r2SCAN+rVV10 run on C10H20O7 (P-1) finished: electron mass (at 6° from [1−10]) = 0.82 m_e, electron mass (at 20° from a) = 1.2 m_e, electron mass (at 8° from c) = 2.9 m_e
r²SCAN run on Na2CaRuO4 (Imma) finished: mean electron mass = 5.60 electron masses